Simulation summary

MACE-MPA-0 (machine-learned potential) gives NbW2AgAl5 [C2] (-0.5% biaxial strain in the (100) plane) a mean atomic volume of 15.9 Å^3/atom.